Calculated properties

Within r2SCAN+rVV10, Zn-Hf co-doped wurtzite Al0.67Sc0.33N with 2.08% Zn and 2.08% Hf on the cation sites (zero pressure, one Al30Sc16HfZnN48 SQS) is found to have a crystallographic density of 3.641 g cm⁻³, an effective frequency of polar phonons polarised perpendicular to c of 607 cm^-1 and an effective polar optical phonon frequency parallel to the c axis of 477 cm^-1.
Within r2SCAN ΔSCF, a Zn atom (neighbours O at 1.93, 2.01, 2.09, 2.15 and 2.21 Å; nearest metal In at 3.07 Å) in amorphous In-Ga-Zn-O (In:Ga:Zn = 3:2:1) (melt-quench model no. 1, without defects) (remark: not checked against measurements; a learned potential made the glass) is found to have a ΔBE(Zn 2p) relative to the Zn mean in the defect-free film of -0.10 eV.
Within ωB97M-V/SMD//B3LYP-D4, Ge-Si bond oxidation in an aqueous medium with HO2⁻ as the oxidant (SiGe represented by a Ge(SiH3)(OH)2-SiH3 cluster) (6 extra explicit H2O, [etchant] = 1 M, multistep oxidation pathway) (remark: this method missed its lab check) is found to have a complexation free energy at 25 °C (reactant complex minus separated reactants) of 8.4 kJ/mol, a relative Gibbs energy of TS1 (Si-O formation, 25 °C, separated reactants taken as zero) of 20.0 kJ/mol, a ΔG of the pre-cleavage intermediate measured from the separated reactants at 25 °C of 4.7 kJ/mol, a Gibbs energy of the second transition state relative to the separated reactants (Ge-O forms, Ge-Si breaks, O-O breaks and H transfer, 25 °C) of 13.9 kJ/mol and a ΔG of the product complex vs. separated reactants (25 °C) of -455.8 kJ/mol.
gaseous SnH2(NMe2)2 (name: bis(dimethylamido)dihydridotin) was studied in ωB97X-D3(BJ), where its tin–hydrogen distance (centre to ligand) equals 1.712 angstrom, its tin–nitrogen distance (centre to ligand) equals 2.010 angstrom, its angle between two Sn–H bonds equals 113 °, its narrowest H–Sn–N angle equals 105 °, its maximum H-Sn-N angle equals 116 ° and its angle between two Sn–N bonds equals 102 °.
Within RPBE//r2SCAN+rVV10, the etch reaction YF3(s) + CH3OH(g) → YF2(OCH3)(g) + HF(g) of YF3 in its bulk form (Pnma) (remark: only r2SCAN+rVV10 has a lab check's verdict) is found to have an overall energy of reaction per atom etched of 3.21 eV.
The reaction Ga* + 3 F* + Zn(C2H5)2(g) → Ga vacancy + GaF2(C2H5)(g) + ZnF(C2H5)(g) at a top Ga atom (originally bonded to 3 F and 2 O) on fluorinated beta-Ga2O3(010), 11.6 F/nm² (surface unit cell of 1.37 nm²) was studied in HSE06-D3(BJ)//r2SCAN+rVV10 (remark: r2SCAN+rVV10 missed its lab check on which materials etch; the surface is metastable, as it has a lower form), where its overall energy of reaction per atom etched equals 3.64 eV.
the gas-phase dissociation HfF4(CO) → HfF4 + CO was studied in PBE0-D3(BJ)//ωB97X-D3(BJ) (remark: not checked against measurements), where its BDE(0 K) equals 0.29 eV.
Within r2SCAN, an O atom (bonded to 3 Ga at 1.84 to 1.96 Å) in amorphous In-Ga oxide (In:Ga = 1:5) (defect-free, quenched sample 2) (remark: such values missed their lab check; a learned potential made the glass) is found to have a ¹⁷O quadrupolar coupling constant C_Q of 6.14 MHz and an EFG tensor asymmetry of 0.52.